Calculated properties

CdMgZn4Te6 [#8]
functional: mBJ
theoretical E_gap: 2.21 eV

Co3Pd2CuSe8 [#160], neutral Co-on-Se antisite defect (Co_Se) (next to 2 Co, 1 Cu and 1 Pd), 28-atom cell
functional: r²SCAN
D(E) averaged from about 0.4 eV below to about 0.4 eV above E_F: 0.419 states/eV per atom
spin polarization around the Fermi energy: -6.63 %
net spin magnetic moment per cell: 2.442 Bohr magnetons
maximum local spin moment: 2.075 Bohr magnetons

Au2CuAgIn4Te8 [Amm2]
functional: PET-OMAD-S+D3(BJ) (machine-learned potential)
volume per atom: 30.9 Å3/atom

M-type gadolinium tantalate, Re at the Ta position (Re_Ta), 1 in 4
functional: HSE06
theoretical gap between the highest occupied and lowest unoccupied levels: 2.335 eV
net spin magnetic moment per cell: 30 Bohr magnetons
maximum local spin moment: 6.950 Bohr magnetons

Cr2TiO4 [#15]
functional: HSE06
theoretical largest energy gap near the Fermi level: 2.938 eV
theoretical gap between the highest occupied and lowest unoccupied levels: 2.938 eV
maximum local spin moment: 3.169 Bohr magnetons

Mn4Co8SnPb3 [Pm-3m]
functional: PBEsol
formation energy per atom: 0.15 eV per atom

Al4Ga4SeSTe10 [#1]
functional: PBEsol
density: 4.976 g/cm3
avg. NN distance r_NN: 2.528 Å
a-axis lattice constant: 7.109 Å
b-axis length: 8.136 Å
lattice parameter c: 11.03 Å
mean interatomic distance between sulfur and its 3 nearest neighbouring atoms: 2.362 Å

(100)-oriented AgIn4 surface [#87], 6.9 Å film
functional: PBEsol
avg. NN distance r_NN: 2.933 Å
film thickness (nucleus to nucleus): 5.537 Å
separation of the closest pair of atoms: 2.850 Å

(110)-oriented In2V2O7 surface [#12], 15.4 Å film
functional: PET-OMat-S (machine-learned potential)
surface energy γ: 1.06 J/m^2

RbKCu2H4 [#216]
functional: AM05
remark: doubtful: the cell's symmetry or starting geometry may have kept it from a lower structure
Hill-averaged shear modulus G_H: 22.61 GPa
VRH-averaged elastic modulus E: 56.67 GPa

Y2PTe [#194]
functional: LDA
remark: doubtful: it includes the strain energy of another functional's geometry
formation energy per atom: -1.69 eV per atom

Ag9Cu [C2/m], (100) surface, 9.9 Å film
functional: r²SCAN
D(E) averaged from about 0.2 eV below to about 0.2 eV above E_F: 0.242 states/eV per atom

Sc2NiCu6 [C2/m]
functional: MACE-MPA-0 (machine-learned potential)
volume per atom: 13.9 Å3/atom

Ba2SrSnO [#123]
functional: PBEsol
remark: doubtful: the cell and its end members may not have kept one structure
alloy formation enthalpy from the Pm-3m parent compounds Ba3SnO and Sr3SnO: 19.44 meV/atom

Mg6VZnO8 [#123]
functional: TASK
maximum local spin moment: 2.715 Bohr magnetons

YAgAl4Ge2 [#166]
functional: PBEsol
remark: without LO-TO splitting
maximum zone-center phonon frequency (no LO-TO splitting): 287 cm-1